Calculated properties

With r2SCAN, we obtain for Sn2GeSi2 (Imm2) (uniaxial strain ε = +1.2% along [100]) a near-Fermi-level density of states (DOS, window half-width ≈ 0.2 eV) of 0.034 states/eV per atom, an energy difference ΔE with respect to the unstrained lattice of 1.217 meV atom⁻¹ and a uniaxial stress σ (positive in tension) of 1.250 GPa.
With SCAN, we obtain for ThCr2Si2-type Ru2BaAs2 ((001)-plane biaxial strain: -2.25%) a near-Fermi-level density of states (DOS, window half-width ≈ 0.2 eV) of 0.382 states/eV per atom, an energy difference ΔE with respect to the unstrained lattice of 12.78 meV atom⁻¹ and a mean in-plane stress σ_∥ (positive = tensile) of -4.030 GPa.
Calculations on AuCuO2 (R-3m) (at p = 2 GPa) with PBE yield a near-Fermi-level density of states (DOS, window half-width ≈ 0.2 eV) of 0.780 states/eV per atom, an average Fermi velocity of 2.803 10⁵ m/s, a spin polarization near the Fermi level of 10.66 % and a maximum atom-resolved spin moment of 0.543 μ_B.
Calculations on Pd4ZrCaAs2 (R-3m) (at p = 2 GPa) with PBEsol yield a near-Fermi-level density of states (DOS, window half-width ≈ 0.2 eV) of 0.165 states/eV per atom.
Calculations on GaMnNi2 (Fm-3m) ((001) in-plane biaxial strain of +1%, no out-of-plane cell relaxation) with PBE yield a near-Fermi-level density of states (DOS, window half-width ≈ 0.2 eV) of 0.702 states/eV per atom, an average Fermi velocity of 4.168 10⁵ m/s, a spin polarization near the Fermi level of -33.53 %, a maximum atom-resolved spin moment of 3.337 μ_B, an energy difference ΔE with respect to the unstrained lattice of 2.189 meV atom⁻¹ and a mean in-plane stress σ_∥ (positive = tensile) of 3.020 GPa. In the lab, GaMnNi2 (Fm-3m) shows an ordered moment of 2.27 μB (for Mn, 230 K, Mn on Mn site).
With SCAN, we obtain for In2PSb (P3m1) (+1% biaxial strain in the (0001) plane, other dimensions held) a near-Fermi-level density of states (DOS, window half-width ≈ 0.2 eV) of 0.035 states/eV per atom.
With PBEsol, we obtain for NiCoW2 (P4/mmm) (remark: not the ground state) a near-Fermi-level density of states (DOS, window half-width ≈ 0.2 eV) of 1.226 states/eV per atom, a spin polarization near the Fermi level of 0.26 % and a maximum atom-resolved spin moment of 0.264 μ_B.
Calculations on Pt2GeSi (Pmma) (+2% biaxial strain in the (001) plane, other dimensions held) with PBE yield a near-Fermi-level density of states (DOS, window half-width ≈ 0.2 eV) of 0.198 states/eV per atom.
Calculations on MgTiCo6C2 (P4/mmm) (-2% uniaxial strain along [100]) with PBE (remark: doubtful: the average over energy may be far from the value at the Fermi level itself, and can even change the other way) yield a near-Fermi-level density of states (DOS, window half-width ≈ 0.2 eV) of 0.446 states/eV per atom.
With PBE, we obtain for BiSnPdAu (P3m1) a near-Fermi-level density of states (DOS, window half-width ≈ 0.2 eV) of 0.443 states/eV per atom.
Calculations on NiFeS4 (P2/m) (+1% strain along [100], no Poisson relaxation) with PBE yield a near-Fermi-level density of states (DOS, window half-width ≈ 0.2 eV) of 0.553 states/eV per atom.
With r2SCAN, we obtain for Al2Co (P-3m1) a near-Fermi-level density of states (DOS, window half-width ≈ 0.2 eV) of 0.451 states/eV per atom, an average Fermi velocity of 5.284 10⁵ m/s, a spin polarization near the Fermi level of -26.69 % and a maximum atom-resolved spin moment of 1.074 μ_B.